Computed values

r2SCAN run on SbInF6 [R-3, #148], -2.25% equibiaxial strain in (0001) finished: CBM effective mass = 0.60 m0
HSE06 run on Mg2Zn2SSe2Te [Amm2] finished: E_f = -1.04 eV per atom
PBEsol run on MgCdGe2As4 [P1] finished: volume = 24.8 Å³/atom
PBEsol run on Ir8Cu [I4/mmm, #139] finished: second-order elastic constant C33 = 568.8 GPa, second-order elastic constant C44 = 212.5 GPa, VRH Poisson's ratio = 0.276, isotropic aggregate VP = 5.296 km s⁻¹, polycrystalline transverse sound velocity = 2.945 km s⁻¹, Debye temperature from elastic constants = 406.5 K
OFR2 run on Cu2HgSiS4 [I-42m, #121], P = 8 GPa finished: volume = 17.5 Å³/atom
r2SCAN+D3(BJ) run on 1T-TiSe2, P = 4 GPa, initial space group P-3c1 finished: enthalpy difference with respect to the R-3m structure = -80.20 meV per atom
OFR2 run on Pd5PbAs [P4/mmm, #123], -0.8% equibiaxial strain in (001) finished: optical reflectivity at a wavelength of 589 nm = 63.22 %, n at 589 nm = 2.736, k (589 nm) = 3.975, n at 193 nm = 1.530, k (193 nm) = 1.808
r2SCAN run on MnPt6In [P4/mmm], +3.6% shear strain between [110] and [001] finished: net magnetization = 0.57 μ_B/atom
PBEsol run on NbPt [Pnma, #62], lattice fixed to that of NbCo finished: density of electronic states g(E) within roughly 0.4 eV on either side of the Fermi level = 0.656 states/eV per atom, Voigt–Reuss–Hill shear modulus = 127.3 GPa, Young's modulus (Voigt–Reuss–Hill average) = 352.0 GPa, VRH Poisson's ratio = 0.382, isotropic aggregate VP = 6.170 km s⁻¹, polycrystalline transverse sound velocity = 2.695 km s⁻¹
SCAN run on pyrochlore La2Zr2O7, +1% equibiaxial strain in (001) finished: CBM effective mass = 1.03 m0
MACE-MPA-0 (machine-learned potential) run on InAl3P4 [Amm2], +2% biaxial strain in the (100) plane, other dimensions held finished: energy relative to the unstrained structure = 11.60 meV per atom, avg. in-plane stress (+ = tension) = 4.049 GPa
WC run on Ga4Al2As3Sb3 [P3m1, #156] finished: E_f = -0.21 eV per atom
PBEsol run on Ba2OsN2 [I4/mmm, #139] finished: lowest zone-centre optic mode frequency (negative when imaginary) = 76.45 1/cm
AM05 run on TlCoCl3 [P63/mmc], spins up-up-down-down finished: maximum local spin moment = 2.367 μB, energy relative to the state initialized with parallel spins = 32.20 meV per Co atom
B3LYP run on Sr2CdBi2 [Cmc21, #36] finished: calculated energy band gap = 0.81 eV
r2SCAN run on LuNiGa5 [P4/mmm, #123] finished: E_f = -0.46 eV per atom